First-principles data

Formula	Space group	Case	Method	Remark	Result
Cs2ThI6	Fm-3m	-	PET-OMat-S (machine-learned potential)	-	energy of formation -1.6 eV/atom
Ga₁₂Al₄AsN₁₃P₂	P3m1, trigonal	dopants on mutually distant sites	HSE06 hybrid DFT	-	density of states within about 0.4 eV of the Fermi level 0.027 states/eV per atom
Ga₂TeS	-	S(Te)[0] in a sheet, 32-atom supercell	DFT (PBEsol)	doubtful	ionization energy 5.6 eV
Si₃CGe₂	Cm, monoclinic	Geᵢ[0], 36-atom supercell, referenced to the pure elements	BEEF-vdW	doubtful: it includes the strain energy of another functional's geometry	defect formation energy 3.3 eV
Ca2MgPd2	Immm	(100) surface, 8.6 Å film	r2SCAN meta-GGA	-	surface energy 0.9 J/m2
KNaO	Cmmm, orthorhombic	-	WC	doubtful: it includes the strain energy of another functional's geometry	energy of mixing from K2O and Na2O in the P42/mnm structure 13.24 meV/atom
AgAu₃Cu₂Sn₂	Pm, monoclinic	Au(Cu)[0] (next to 2 Ag, 3 Au, 2 Cu and 3 Sn), 32-atom supercell, referenced to the pure elements	r2SCAN+D3(BJ)	doubtful: it includes the strain energy of another functional's geometry	defect formation energy -0.3 eV
Ni7GaAs2	I4/mmm	(100) surface, 3.6 Å film	HSE06 hybrid DFT	-	calculated band gap 0.0 eV
BeHgS2	P-4m2	Al substituting for Be, 1 in 8	vdW-DF3-opt2	-	calculated widest gap near the Fermi level 0.898 eV; calculated gap between filled and empty levels 0.000 eV
V₂GaC	R3̄m, rhombohedral	-	PET-MAD-S 1.6 (machine-learned potential)	-	lowest optical phonon at the zone centre (negative if imaginary) 133.8 cm⁻¹
AgAl₇(112̄0) surface	R3̄m, rhombohedral	slab thickness = 7.2 Å	HSE06 hybrid DFT	doubtful: it includes the strain energy of another functional's geometry	surface energy 1.0 J/m2
Hf₈C₅N₃	R3̄m, rhombohedral	v(Hf)[0] (next to 4 C and 2 N), 32-atom supercell, referenced to the pure elements	r2SCAN meta-GGA	-	defect formation energy 6.5 eV